Relaxed structures from a DFT study of interstitial C near the interface of SiO2 on 4H-SiC(11-20)

They can include metastable forms and reference structures, such as a clean host or a free molecule. Learned potentials proposed many of the starting structures, and made any amorphous part.

A periodic cell (C81H4O57Si106), relaxed in r2SCAN:
248
Lattice="10.6618 0 0 0 10.0772 0 0.455 0.5969 26.1351" pbc="T T T"
Si 2.887 0.159 0.639
C 2.898 2.083 0.595
C 8.167 2.137 0.551
Si 4.633 5.197 0.733
C 4.625 7.086 0.653
Si 6.418 7.633 0.685
C 6.502 9.527 0.653
Si 8.196 0.237 0.754
Si 1.092 2.648 0.791
Si 6.396 2.737 0.798
C 1.006 4.543 0.795
C 6.395 4.607 0.846
Si 10 5.378 0.811
C 10.115 7.247 0.811
C 1.173 9.535 0.808
Si 1.24 7.687 0.942
Si 5.52 0.156 2.19
Si 3.761 2.676 2.199
Si 9.086 2.748 2.16
C 7.331 7.117 2.249
C 3.751 9.622 2.213
Si 0.195 0.188 2.257
C 5.525 2.045 2.279
C 0.184 2.07 2.281
C 3.747 4.56 2.254
C 9.094 4.635 2.292
Si 1.975 5.173 2.308
Si 7.315 5.234 2.334
Si 3.787 7.718 2.26
Si 9.105 7.787 2.276
C 9.082 9.675 2.266
C 2.052 7.04 2.414
C 8.192 2.098 3.741
Si 2.863 0.172 3.762
Si 8.189 0.206 3.786
C 2.853 2.065 3.751
Si 1.071 2.689 3.813
Si 6.41 2.689 3.803
C 1.076 4.569 3.837
C 6.408 4.578 3.833
Si 4.637 5.205 3.797
Si 9.969 5.222 3.831
C 4.673 7.104 3.79
C 9.975 7.123 3.82
Si 6.438 7.738 3.787
C 1.09 9.616 3.792
C 6.42 9.623 3.75
Si 1.096 7.726 3.854
Si 0.189 0.173 5.33
Si 5.519 0.17 5.303
C 0.181 2.063 5.341
C 5.516 2.063 5.331
Si 3.738 2.686 5.305
Si 9.071 2.699 5.311
C 3.741 4.576 5.331
C 7.308 7.108 5.331
Si 3.754 7.726 5.322
Si 9.078 7.739 5.344
C 3.745 9.615 5.307
C 9.069 9.63 5.325
C 9.073 4.585 5.352
Si 1.968 5.207 5.357
Si 7.297 5.211 5.356
C 1.978 7.102 5.376
Si 2.847 0.167 6.849
C 2.843 2.062 6.843
C 6.401 9.616 6.849
Si 8.176 0.174 6.859
C 8.174 2.068 6.852
Si 1.066 2.687 6.877
Si 6.397 2.687 6.871
C 1.072 4.575 6.887
C 6.402 4.575 6.882
Si 4.628 5.206 6.868
Si 9.96 5.211 6.882
C 4.635 7.1 6.856
C 9.964 7.107 6.879
Si 1.078 7.728 6.89
Si 6.408 7.728 6.859
C 1.07 9.616 6.869
C 0.169 2.062 8.416
C 5.501 2.059 8.405
Si 3.724 2.682 8.386
Si 9.056 2.688 8.4
C 3.733 4.57 8.401
C 9.064 4.575 8.409
Si 1.959 5.204 8.42
Si 7.29 5.205 8.411
C 1.963 7.099 8.419
C 7.294 7.1 8.394
Si 3.738 7.721 8.386
Si 9.068 7.727 8.406
C 3.728 9.609 8.389
C 9.057 9.616 8.399
Si 0.172 10.246 8.405
Si 5.503 10.243 8.39
C 2.825 2.051 9.911
C 8.157 2.059 9.937
C 6.397 4.568 9.946
Si 4.622 5.197 9.937
Si 9.954 5.203 9.94
C 4.629 7.09 9.907
C 9.96 7.098 9.939
Si 1.069 7.724 9.947
Si 6.403 7.721 9.922
C 1.051 9.615 9.945
C 6.383 9.61 9.93
Si 2.828 10.236 9.926
Si 8.16 10.241 9.932
Si 1.051 2.683 9.96
Si 6.382 2.68 9.951
C 1.066 4.57 9.957
Si 3.702 2.67 11.442
C 7.312 7.093 11.446
Si 3.733 7.703 11.43
C 5.478 2.055 11.493
C 10.805 2.071 11.517
Si 9.036 2.682 11.476
C 3.727 4.551 11.468
C 9.066 4.569 11.47
Si 1.962 5.201 11.491
Si 7.289 5.196 11.475
C 1.959 7.095 11.476
Si 9.081 7.726 11.473
C 3.71 9.593 11.464
C 9.039 9.612 11.469
Si 5.475 10.241 11.465
Si 10.813 10.249 11.485
C 2.764 2.022 12.917
C 4.672 7.022 12.894
Si 6.407 7.723 12.947
C 8.114 2.034 13.009
C 6.404 4.553 13.026
Si 4.623 5.144 13.011
Si 9.975 5.219 12.986
C 9.976 7.101 13.02
Si 1.092 7.732 13.024
C 1.023 9.607 13.02
C 6.334 9.614 12.996
Si 2.789 10.222 12.995
Si 8.112 10.214 13.001
Si 1.048 2.713 13.064
Si 6.359 2.673 13.053
C 1.107 4.61 13.062
Si 3.59 2.574 14.444
Si 3.856 7.665 14.376
Si 9.006 2.715 14.456
C 9.06 4.595 14.496
Si 7.304 5.273 14.506
C 7.281 7.13 14.485
C 2.085 7.194 14.545
Si 9.037 7.688 14.542
C 3.74 9.507 14.483
C 9.01 9.544 14.485
Si 10.723 10.204 14.521
C 5.379 2.018 14.582
C 10.753 2.024 14.583
C 3.744 4.478 14.59
Si 2.014 5.311 14.611
Si 5.47 10.198 14.588
H 8.519 9.921 15.39
H 2.888 2.059 15.634
O 4.742 7.211 15.697
O 0.982 5.055 15.844
O 6.206 9.411 15.836
O 3.091 9.46 15.817
O 5.47 2.667 15.904
O 6.441 4.971 15.863
Si 10.035 5.303 15.931
O 9.71 6.912 15.875
Si 6.274 7.758 15.916
O 0.591 9.461 15.876
O 8.501 2.316 15.986
O 0.392 2.43 15.981
Si 4.987 4.262 16
Si 1.811 8.397 15.98
Si 9.748 2.79 16.942
O 9.635 4.406 17.236
O 4.292 4.596 17.407
O 6.856 7.323 17.357
O 1.683 7.629 17.391
O 9.82 2.038 18.337
Si 6.686 8.02 18.804
O 5.167 8.567 18.82
Si 1.265 7.879 18.934
O 7.888 9.111 18.922
Si 4.348 4.433 19.003
O 10.568 8.757 18.971
O 5.894 4.442 19.441
O 3.727 3.041 19.462
O 2.526 8.625 19.59
O 4.052 0.565 19.682
O 3.489 5.604 19.708
Si 9.255 2.123 19.845
O 1.067 6.518 19.805
Si 9.255 9.217 19.786
O 7.747 2.664 19.858
Si 4.045 9.055 19.865
O 6.83 7.038 20.058
O 9.365 0.623 20.393
O 1.684 1.807 20.366
Si 3.303 1.793 20.357
Si 6.794 3.73 20.579
Si 2.207 5.775 20.703
O 10.115 3.09 20.795
O 9.15 8.29 21.09
O 1.679 4.353 21.249
Si 0.959 2.902 21.322
O 7.558 4.934 21.336
O 4.428 8.58 21.366
Si 6.737 6.314 21.489
O 5.886 3.049 21.693
O 3.705 1.783 21.926
O 5.211 6.145 22.006
O 2.68 6.68 21.973
Si 4.128 7.317 22.347
Si 8.605 8.22 22.582
Si 5.065 2.128 22.711
O 7.395 7.193 22.666
O 1.032 2.308 22.829
O 5.98 0.837 23.027
O 9.903 7.39 23.242
O 8.207 9.595 23.275
O 8.122 2.056 23.95
O 4.303 7.841 23.868
Si 7.284 0.667 23.98
O 4.676 2.895 24.07
O 10.106 3.805 24.084
Si 0.923 3.158 24.194
C 10.731 7.688 24.175
O 2.325 3.998 24.329
O 7.662 4.591 24.455
Si 8.708 3.327 24.775
Si 3.732 3.656 25.131
Si 4.005 8.341 25.379
O 6.555 10.477 25.423
O 4.396 5.092 25.543
Si 7.828 5.801 25.549
O 7.536 7.43 25.486
Si 10.403 9.014 25.454
O 3.938 9.985 25.486
O 1.075 9.986 25.581
O 9.26 10.179 25.563
O 0.824 2.476 25.661
O 9.434 5.66 25.732
H 6.09 2.896 25.766
O 2.551 7.742 25.791
H 1.979 5.539 26.055

A periodic cell (C81H4O57Si106, charge -3, net moment 1 μB), relaxed in r2SCAN:
248
Lattice="10.6618 0 0 0 10.0772 0 0.455 0.5969 26.1351" pbc="T T T"
C 8.125 2.115 0.523
Si 2.838 0.159 0.643
C 2.851 2.086 0.593
C 6.452 9.525 0.608
Si 8.164 0.201 0.697
Si 4.598 5.196 0.733
C 4.576 7.083 0.665
Si 6.368 7.632 0.672
Si 1.048 2.651 0.792
Si 6.354 2.726 0.78
C 0.965 4.542 0.786
C 6.357 4.597 0.826
Si 9.955 5.377 0.79
C 10.088 7.233 0.784
C 1.127 9.535 0.799
Si 1.195 7.687 0.922
Si 9.046 2.74 2.142
Si 5.482 0.147 2.161
Si 0.159 0.182 2.245
Si 3.722 2.676 2.197
C 3.708 4.558 2.247
C 7.296 7.114 2.227
Si 9.078 7.778 2.246
C 3.713 9.622 2.204
C 9.044 9.668 2.231
C 5.486 2.039 2.264
C 0.143 2.066 2.274
C 9.057 4.627 2.276
Si 1.934 5.173 2.299
Si 7.279 5.232 2.316
Si 3.747 7.722 2.264
C 2.012 7.04 2.397
C 2.815 2.063 3.746
C 8.156 2.094 3.723
C 6.382 9.621 3.727
Si 2.826 0.169 3.753
Si 8.152 0.201 3.763
Si 1.033 2.688 3.805
Si 6.375 2.689 3.789
C 1.037 4.568 3.827
C 6.375 4.579 3.817
Si 4.603 5.206 3.789
Si 9.93 5.222 3.816
C 4.634 7.104 3.786
C 9.932 7.122 3.804
Si 1.054 7.728 3.843
Si 6.4 7.74 3.766
C 1.053 9.618 3.779
Si 0.153 0.168 5.318
Si 5.488 0.174 5.295
C 0.147 2.062 5.332
C 5.483 2.065 5.316
Si 3.707 2.688 5.297
Si 9.034 2.699 5.301
C 3.709 4.577 5.319
C 9.037 4.585 5.339
Si 1.935 5.211 5.35
Si 7.262 5.214 5.342
C 7.266 7.11 5.316
Si 3.714 7.73 5.317
Si 9.039 7.743 5.333
C 3.711 9.617 5.299
C 9.035 9.631 5.304
C 1.938 7.103 5.362
Si 2.821 0.17 6.843
Si 8.143 0.168 6.843
C 2.811 2.065 6.836
C 8.138 2.066 6.841
C 4.596 7.105 6.848
Si 6.375 7.736 6.85
C 6.369 9.62 6.834
Si 1.033 2.691 6.869
Si 6.363 2.689 6.858
C 1.045 4.578 6.876
C 6.367 4.578 6.872
Si 4.592 5.212 6.86
Si 9.929 5.211 6.867
C 9.924 7.108 6.867
Si 1.039 7.733 6.875
C 1.037 9.619 6.859
C 5.47 2.062 8.395
C 10.799 2.067 8.407
Si 3.693 2.687 8.382
Si 9.026 2.692 8.384
C 3.703 4.575 8.395
C 9.036 4.579 8.395
Si 1.929 5.209 8.406
Si 7.261 5.214 8.405
C 1.922 7.103 8.406
C 7.254 7.106 8.385
Si 3.699 7.733 8.383
Si 9.027 7.735 8.393
C 3.699 9.615 8.381
C 9.026 9.621 8.392
Si 5.47 10.246 8.373
Si 10.801 10.254 8.404
C 2.792 2.051 9.908
C 8.127 2.067 9.928
Si 6.35 2.689 9.938
C 1.034 4.574 9.948
C 6.376 4.574 9.936
Si 4.597 5.2 9.926
Si 9.919 5.213 9.926
C 4.593 7.093 9.902
C 9.925 7.105 9.929
Si 1.041 7.732 9.934
Si 6.366 7.731 9.91
C 1.024 9.62 9.936
C 6.35 9.62 9.925
Si 2.8 10.229 9.919
Si 8.135 10.249 9.922
Si 1.021 2.688 9.95
Si 3.675 2.679 11.431
C 7.276 7.101 11.437
Si 3.698 7.716 11.417
C 5.448 2.066 11.485
C 10.777 2.077 11.515
Si 9.008 2.69 11.468
C 3.699 4.561 11.46
C 9.04 4.576 11.464
Si 1.934 5.211 11.482
Si 7.263 5.208 11.458
C 1.923 7.1 11.466
Si 9.042 7.74 11.462
C 3.679 9.601 11.47
C 9.01 9.622 11.462
Si 5.441 10.253 11.473
Si 10.781 10.259 11.464
C 2.735 2.034 12.916
C 4.647 7.036 12.891
Si 6.391 7.739 12.941
C 8.081 2.04 13.003
Si 6.325 2.681 13.043
C 6.375 4.564 13.02
Si 4.593 5.16 12.998
Si 9.95 5.225 12.971
C 9.944 7.109 13.009
Si 1.063 7.744 13.005
C 0.997 9.619 13.012
C 6.315 9.621 12.998
Si 2.772 10.234 12.998
Si 8.087 10.212 12.995
Si 1.017 2.724 13.063
C 1.083 4.619 13.055
Si 3.565 2.591 14.435
Si 8.972 2.728 14.442
Si 3.84 7.68 14.375
C 9.032 4.609 14.486
Si 7.276 5.289 14.495
C 7.252 7.145 14.495
C 2.063 7.204 14.526
Si 9.008 7.701 14.524
C 3.713 9.521 14.492
C 8.989 9.557 14.487
Si 10.699 10.212 14.512
C 5.349 2.028 14.564
C 10.717 2.032 14.594
C 3.722 4.493 14.589
Si 1.991 5.322 14.588
Si 5.441 10.218 14.568
H 8.505 9.936 15.393
H 2.862 2.088 15.631
O 4.731 7.235 15.71
O 0.958 5.058 15.825
O 3.071 9.443 15.845
O 6.179 9.443 15.836
O 5.451 2.681 15.901
O 6.422 4.991 15.863
Si 10.012 5.315 15.91
O 9.688 6.923 15.861
Si 6.262 7.796 15.935
O 0.57 9.471 15.874
O 8.453 2.343 15.979
O 0.342 2.423 16.008
Si 4.971 4.274 15.986
Si 1.778 8.393 15.955
Si 9.69 2.81 16.946
O 9.608 4.43 17.226
O 1.622 7.569 17.332
O 4.305 4.611 17.413
O 6.857 7.417 17.396
O 9.701 2.08 18.355
O 8.457 8.917 18.84
Si 1.611 7.79 18.928
Si 7.048 8.105 18.852
Si 4.457 4.308 18.982
O 5.731 9.024 19.075
O 3.876 2.86 19.318
O 3.164 8.088 19.257
O 0.483 8.91 19.251
O 6.023 4.319 19.352
O 3.697 10.471 19.627
O 3.642 5.377 19.85
O 1.283 6.476 19.823
Si 9.27 2.093 19.91
Si 4.32 9.028 19.854
Si 9.678 9.176 19.899
O 7.718 2.474 20.081
O 7.07 7.061 20.069
Si 3.249 1.755 20.285
O 1.65 1.943 20.304
O 9.576 0.616 20.431
Si 6.821 3.697 20.616
O 10.106 3.154 20.789
Si 2.365 5.73 20.786
O 9.469 8.261 21.176
Si 0.942 2.962 21.345
O 7.674 4.882 21.277
O 1.7 4.385 21.363
O 4.548 8.647 21.406
Si 7.046 6.351 21.527
O 5.787 3.214 21.731
O 3.7 1.779 21.832
O 2.925 6.645 21.994
O 5.51 6.29 22.063
Si 4.329 7.358 22.374
Si 5.004 2.19 22.686
O 7.874 7.059 22.686
Si 8.944 8.295 22.729
O 1.015 2.31 22.825
O 5.917 0.914 22.986
O 8.039 9.612 23.084
O 0.427 6.99 23.676
C 10.316 8.025 23.848
Si 7.236 0.655 23.91
O 8.078 2.05 23.919
O 4.39 7.873 23.901
O 4.563 2.905 24.048
O 10.05 3.781 24.057
Si 0.872 3.166 24.194
O 2.26 4.02 24.34
O 7.607 4.575 24.437
Si 8.655 3.314 24.758
Si 3.665 3.67 25.142
Si 3.98 8.351 25.392
Si 10.373 8.966 25.374
O 6.513 10.463 25.365
O 4.35 5.098 25.537
Si 7.787 5.801 25.519
O 7.45 7.414 25.473
O 3.9 9.994 25.487
O 9.195 10.117 25.503
O 1.015 9.988 25.585
O 0.777 2.483 25.658
H 6.039 2.889 25.748
O 9.383 5.63 25.724
O 2.507 7.757 25.75
H 1.932 5.542 26.044

A periodic cell (C81H4O57Si106, charge -2, net moment 2 μB), relaxed in r2SCAN:
248
Lattice="10.6618 0 0 0 10.0772 0 0.455 0.5969 26.1351" pbc="T T T"
C 8.124 2.118 0.527
Si 2.837 0.162 0.641
C 2.85 2.088 0.593
C 6.456 9.524 0.613
Si 8.165 0.207 0.698
Si 4.596 5.199 0.729
C 4.579 7.087 0.666
Si 6.372 7.631 0.669
Si 1.046 2.652 0.786
Si 6.354 2.73 0.778
C 0.964 4.543 0.787
C 6.355 4.601 0.827
Si 9.956 5.38 0.785
C 10.09 7.235 0.786
C 1.128 9.537 0.805
Si 1.196 7.69 0.919
Si 9.043 2.743 2.14
Si 0.156 0.184 2.247
Si 5.483 0.154 2.164
Si 3.721 2.678 2.192
C 3.707 4.561 2.248
C 7.298 7.116 2.23
Si 9.082 7.78 2.244
C 3.713 9.625 2.208
C 9.043 9.669 2.235
C 5.484 2.043 2.265
C 0.141 2.069 2.275
C 9.055 4.63 2.278
Si 1.934 5.177 2.296
Si 7.278 5.232 2.313
Si 3.747 7.721 2.26
C 2.015 7.043 2.397
C 2.812 2.066 3.745
C 8.153 2.096 3.725
C 6.384 9.623 3.731
Si 2.825 0.171 3.754
Si 8.153 0.203 3.761
Si 1.03 2.691 3.803
Si 6.372 2.69 3.787
C 1.037 4.571 3.827
C 6.372 4.58 3.819
Si 4.601 5.208 3.787
Si 9.93 5.224 3.813
C 4.638 7.106 3.786
C 9.936 7.124 3.807
Si 1.058 7.728 3.839
Si 6.405 7.739 3.769
C 1.052 9.619 3.784
Si 0.152 0.174 5.319
Si 5.484 0.173 5.292
C 0.143 2.066 5.332
C 5.479 2.066 5.317
Si 3.702 2.69 5.295
Si 9.032 2.7 5.297
C 3.706 4.579 5.322
C 9.037 4.587 5.34
Si 1.933 5.212 5.347
Si 7.262 5.215 5.342
C 7.272 7.11 5.318
Si 3.719 7.731 5.316
Si 9.042 7.743 5.332
C 3.71 9.619 5.3
C 9.034 9.633 5.306
C 1.942 7.105 5.363
Si 2.818 0.17 6.84
Si 8.143 0.171 6.844
C 2.806 2.066 6.835
C 8.136 2.069 6.84
Si 6.379 7.735 6.848
C 6.368 9.621 6.836
Si 1.029 2.692 6.866
Si 6.359 2.69 6.857
C 1.04 4.579 6.877
C 6.367 4.579 6.871
Si 4.593 5.212 6.858
Si 9.926 5.215 6.868
C 4.602 7.106 6.85
C 9.93 7.11 6.868
Si 1.045 7.734 6.877
C 1.036 9.621 6.861
C 5.466 2.065 8.395
C 10.795 2.069 8.407
Si 3.689 2.687 8.378
Si 9.021 2.693 8.386
C 3.7 4.576 8.394
C 9.032 4.581 8.397
Si 1.927 5.211 8.408
Si 7.258 5.214 8.402
C 1.928 7.104 8.408
C 7.26 7.106 8.386
Si 3.702 7.732 8.382
Si 9.032 7.736 8.393
C 3.697 9.616 8.381
C 9.024 9.622 8.389
Si 5.468 10.25 8.374
Si 10.797 10.254 8.4
C 2.789 2.054 9.904
C 8.122 2.066 9.927
Si 6.346 2.688 9.938
C 1.033 4.576 9.947
C 6.37 4.575 9.936
Si 4.592 5.204 9.927
Si 9.92 5.212 9.927
C 4.599 7.096 9.902
C 9.929 7.106 9.93
Si 1.043 7.733 9.935
Si 6.372 7.731 9.913
C 1.019 9.622 9.937
C 6.35 9.62 9.922
Si 2.798 10.232 9.918
Si 8.132 10.247 9.92
Si 1.016 2.689 9.95
Si 3.669 2.679 11.432
C 7.28 7.101 11.44
Si 3.701 7.716 11.419
C 5.444 2.066 11.483
C 10.772 2.079 11.514
Si 9.003 2.69 11.465
C 3.696 4.561 11.46
C 9.036 4.578 11.461
Si 1.931 5.21 11.48
Si 7.26 5.208 11.462
C 1.928 7.101 11.467
Si 9.046 7.739 11.463
C 3.677 9.601 11.463
C 9.007 9.622 11.46
Si 5.439 10.252 11.463
Si 10.779 10.26 11.468
C 2.731 2.033 12.913
C 4.647 7.034 12.892
Si 6.387 7.737 12.944
C 8.079 2.042 13
Si 6.324 2.683 13.04
C 6.374 4.565 13.019
Si 4.593 5.157 13.001
Si 9.946 5.228 12.973
C 9.948 7.11 13.009
Si 1.066 7.742 13.009
C 0.994 9.618 13.011
C 6.307 9.624 12.991
Si 2.765 10.231 12.992
Si 8.083 10.216 12.991
Si 1.014 2.723 13.062
C 1.079 4.619 13.053
Si 3.562 2.589 14.434
Si 8.969 2.727 14.445
Si 3.841 7.677 14.379
C 9.029 4.607 14.484
Si 7.275 5.291 14.496
C 7.253 7.148 14.494
C 2.064 7.201 14.527
Si 9.009 7.7 14.528
C 3.711 9.518 14.485
C 8.984 9.556 14.479
Si 10.694 10.212 14.511
C 5.348 2.03 14.565
C 10.714 2.032 14.589
C 3.717 4.492 14.587
Si 1.986 5.322 14.594
Si 5.439 10.215 14.572
H 8.496 9.934 15.385
H 2.861 2.08 15.628
O 4.732 7.239 15.712
O 0.953 5.054 15.826
O 6.182 9.445 15.831
O 3.06 9.455 15.825
O 5.449 2.682 15.891
O 6.419 4.991 15.859
Si 10.007 5.312 15.915
O 9.687 6.92 15.859
Si 6.265 7.796 15.942
O 0.562 9.465 15.867
O 8.45 2.337 15.974
O 0.338 2.425 15.999
Si 4.968 4.275 15.991
Si 1.776 8.393 15.959
Si 9.686 2.803 16.948
O 9.599 4.423 17.224
O 1.627 7.574 17.334
O 4.304 4.608 17.414
O 6.866 7.415 17.395
O 9.703 2.068 18.351
O 8.458 8.915 18.843
Si 1.609 7.796 18.933
Si 7.052 8.099 18.858
Si 4.454 4.315 18.989
O 5.731 9.012 19.068
O 0.478 8.912 19.248
O 3.859 2.875 19.329
O 3.159 8.105 19.259
O 6.021 4.318 19.352
O 3.726 10.485 19.625
O 3.648 5.398 19.845
O 1.283 6.48 19.824
Si 9.271 2.091 19.909
Si 4.325 9.032 19.856
Si 9.677 9.177 19.904
O 7.72 2.474 20.07
O 7.074 7.054 20.073
Si 3.25 1.756 20.29
O 1.648 1.928 20.308
O 9.572 0.616 20.437
Si 6.821 3.692 20.615
O 10.11 3.156 20.779
Si 2.367 5.732 20.785
O 9.471 8.262 21.183
Si 0.944 2.96 21.338
O 7.671 4.875 21.283
O 1.709 4.379 21.352
O 4.552 8.647 21.406
Si 7.046 6.344 21.531
O 5.789 3.2 21.729
O 3.695 1.776 21.84
O 2.922 6.646 21.998
O 5.51 6.288 22.067
Si 4.33 7.358 22.372
Si 5.002 2.184 22.686
O 7.876 7.051 22.692
Si 8.945 8.287 22.733
O 1.01 2.314 22.823
O 5.911 0.906 22.996
O 8.044 9.605 23.102
O 0.415 6.969 23.719
Si 7.231 0.649 23.915
O 8.072 2.045 23.928
O 4.392 7.876 23.901
C 10.311 8.012 23.86
O 4.566 2.906 24.05
O 10.045 3.783 24.059
Si 0.868 3.167 24.189
O 2.257 4.021 24.343
O 7.601 4.572 24.442
Si 8.651 3.312 24.755
Si 3.663 3.672 25.135
Si 3.982 8.355 25.387
Si 10.373 8.97 25.374
O 6.511 10.46 25.376
O 4.347 5.1 25.54
Si 7.786 5.802 25.515
O 7.453 7.416 25.474
O 3.902 9.998 25.492
O 9.202 10.125 25.511
O 1.019 9.99 25.592
O 0.774 2.483 25.657
O 9.379 5.629 25.728
H 6.037 2.883 25.753
O 2.511 7.759 25.753
H 1.93 5.541 26.044

A periodic cell (C81H4O57Si106, charge +2), relaxed in r2SCAN:
248
Lattice="10.6618 0 0 0 10.0772 0 0.455 0.5969 26.1351" pbc="T T T"
C 8.115 2.079 0.491
Si 2.844 0.146 0.632
C 2.845 2.065 0.578
C 6.423 9.489 0.576
Si 8.114 0.182 0.666
Si 4.583 5.17 0.74
C 4.563 7.058 0.669
Si 6.355 7.596 0.663
Si 1.038 2.612 0.78
Si 6.337 2.692 0.77
C 0.953 4.511 0.79
C 6.352 4.565 0.815
Si 9.935 5.298 0.81
C 10.086 7.186 0.774
C 1.132 9.498 0.8
Si 1.228 7.645 0.933
Si 9.036 2.696 2.144
Si 5.465 0.13 2.167
Si 3.715 2.649 2.199
C 7.279 7.082 2.22
C 3.697 9.597 2.2
C 9.028 9.634 2.184
Si 0.148 0.157 2.256
C 0.137 2.033 2.267
C 5.48 2.014 2.258
C 3.704 4.531 2.253
C 9.036 4.59 2.272
Si 1.932 5.134 2.314
Si 7.257 5.194 2.321
Si 3.747 7.696 2.276
Si 9.04 7.747 2.273
C 2.01 7.006 2.397
C 2.81 2.04 3.744
C 8.15 2.065 3.716
C 6.376 9.594 3.719
Si 2.82 0.15 3.766
Si 8.142 0.176 3.756
Si 1.029 2.66 3.814
Si 6.366 2.66 3.796
C 1.031 4.541 3.83
C 6.364 4.551 3.821
Si 4.594 5.178 3.805
Si 9.925 5.186 3.825
C 4.63 7.078 3.79
C 9.93 7.092 3.79
Si 6.393 7.711 3.785
C 1.042 9.588 3.779
Si 1.052 7.7 3.852
Si 5.481 0.149 5.3
Si 0.149 0.151 5.332
C 0.144 2.04 5.335
C 5.481 2.041 5.322
Si 3.701 2.665 5.311
Si 9.033 2.673 5.307
C 3.702 4.555 5.331
C 9.032 4.56 5.34
C 7.267 7.086 5.321
Si 3.715 7.706 5.332
Si 9.035 7.716 5.338
C 3.705 9.594 5.301
C 9.028 9.607 5.294
Si 1.928 5.183 5.362
Si 7.256 5.188 5.356
C 1.936 7.08 5.364
C 2.811 2.045 6.845
C 8.142 2.05 6.845
C 6.367 9.599 6.842
Si 8.142 0.157 6.853
Si 1.033 2.67 6.882
Si 6.365 2.67 6.873
C 1.036 4.558 6.887
C 6.368 4.559 6.881
Si 4.593 5.189 6.876
Si 9.924 5.192 6.882
C 4.598 7.084 6.859
C 9.927 7.09 6.866
Si 1.042 7.711 6.893
Si 6.372 7.711 6.866
C 1.035 9.599 6.864
Si 2.814 10.229 6.856
C 5.475 2.049 8.409
C 10.803 2.051 8.419
Si 3.697 2.671 8.395
Si 9.028 2.676 8.403
C 3.703 4.559 8.407
C 9.034 4.564 8.409
Si 1.928 5.192 8.426
Si 7.259 5.194 8.421
C 1.931 7.088 8.418
C 7.262 7.089 8.402
Si 3.708 7.71 8.4
Si 9.036 7.716 8.41
C 3.699 9.598 8.392
C 9.027 9.604 8.391
Si 5.475 10.231 8.398
Si 10.805 10.235 8.411
C 2.802 2.045 9.921
C 8.134 2.053 9.941
Si 4.596 5.191 9.948
Si 9.927 5.197 9.947
C 4.602 7.085 9.924
C 9.932 7.092 9.943
Si 6.377 7.716 9.944
C 6.359 9.605 9.941
Si 2.805 10.23 9.938
Si 8.136 10.236 9.937
Si 1.027 2.677 9.968
Si 6.358 2.675 9.96
C 1.04 4.564 9.962
C 6.372 4.564 9.959
Si 1.043 7.718 9.954
C 1.026 9.609 9.95
C 5.459 2.057 11.505
C 10.785 2.07 11.527
Si 3.682 2.669 11.455
Si 9.015 2.682 11.483
C 3.706 4.552 11.48
C 9.043 4.569 11.481
Si 1.938 5.2 11.499
Si 7.267 5.197 11.496
C 1.939 7.094 11.483
C 7.288 7.095 11.48
Si 3.715 7.703 11.455
Si 9.059 7.726 11.486
C 3.691 9.592 11.477
C 9.019 9.613 11.476
Si 5.455 10.242 11.484
Si 10.795 10.249 11.495
C 2.748 2.024 12.934
C 4.66 7.028 12.932
C 8.095 2.041 13.019
Si 4.605 5.151 13.021
Si 9.954 5.223 12.998
C 9.958 7.106 13.037
Si 1.079 7.737 13.031
Si 6.392 7.734 12.995
C 1.011 9.612 13.035
C 6.317 9.623 13.027
Si 2.78 10.223 13.012
Si 8.095 10.221 13.01
Si 1.03 2.717 13.075
Si 6.341 2.68 13.066
C 1.085 4.614 13.073
C 6.387 4.565 13.058
Si 3.865 7.673 14.426
Si 3.573 2.584 14.459
Si 8.985 2.724 14.464
C 9.04 4.607 14.517
Si 7.287 5.294 14.545
C 3.739 9.516 14.511
C 8.997 9.556 14.494
Si 10.706 10.216 14.531
C 5.365 2.036 14.602
C 10.733 2.034 14.596
C 3.724 4.492 14.594
Si 1.995 5.32 14.617
C 2.082 7.203 14.552
C 7.266 7.159 14.568
Si 9.029 7.703 14.563
Si 5.464 10.217 14.623
H 8.504 9.943 15.393
H 2.877 2.08 15.659
O 4.749 7.256 15.788
O 3.064 9.481 15.833
O 5.479 2.714 15.908
O 6.418 5.031 15.918
O 0.972 5.066 15.858
Si 10.027 5.318 15.944
O 9.703 6.928 15.902
O 0.562 9.471 15.897
O 6.202 9.457 15.903
O 8.479 2.329 16
O 0.374 2.44 15.997
Si 4.967 4.298 15.988
Si 6.279 7.809 16.032
Si 1.787 8.413 15.957
Si 9.729 2.812 16.942
O 9.623 4.424 17.257
O 4.248 4.644 17.396
O 1.67 7.613 17.356
O 6.849 7.524 17.593
O 9.776 2.062 18.349
Si 4.43 4.246 18.928
Si 1.749 7.814 18.933
Si 7.123 8.351 18.949
O 8.609 8.982 18.938
O 4.036 2.71 19.173
O 3.338 8.005 19.244
O 5.807 9.232 19.231
O 5.993 4.398 19.312
O 0.686 8.999 19.341
O 1.332 6.537 19.845
O 3.502 10.399 19.809
Si 9.303 2.167 19.874
O 3.567 5.165 19.924
Si 4.339 9.062 19.923
Si 9.892 9.313 19.919
O 7.731 2.504 19.985
Si 3.232 1.822 20.231
O 1.664 2.177 20.215
O 9.659 0.717 20.479
Si 6.832 3.722 20.505
O 7.269 7.656 20.63
O 10.065 3.242 20.795
Si 2.341 5.71 20.81
O 7.714 4.978 21.068
Si 0.904 3.046 21.348
O 9.674 8.451 21.305
O 1.543 4.516 21.521
O 4.619 8.613 21.453
O 5.916 3.294 21.742
Si 7.047 6.268 21.683
O 3.683 2.021 21.766
O 2.932 6.647 22.007
Si 8.248 8.37 22.01
O 5.522 6.241 22.131
Si 4.329 7.34 22.403
Si 4.991 2.328 22.634
O 0.996 2.284 22.786
O 8.02 6.97 22.786
O 5.795 0.973 22.945
O 7.823 9.587 22.921
O 0.42 7.05 23.404
Si 7.088 0.675 23.857
O 8.051 1.982 23.896
O 4.405 7.838 23.924
O 4.585 3.01 24.019
O 10.033 3.74 24.042
C 10.714 7.89 24.045
Si 0.862 3.116 24.172
O 2.225 4.008 24.338
O 7.615 4.553 24.415
Si 8.634 3.261 24.731
Si 3.643 3.681 25.133
O 6.465 10.39 25.321
Si 3.983 8.328 25.404
O 9.111 10.014 25.42
O 4.303 5.114 25.549
Si 7.784 5.767 25.52
O 7.465 7.39 25.463
O 3.879 9.966 25.477
O 0.765 2.442 25.642
Si 10.34 9.022 25.601
O 0.962 10.009 25.576
H 6.026 2.849 25.735
O 9.408 5.666 25.671
O 2.466 7.744 25.697
H 1.936 5.508 26.058
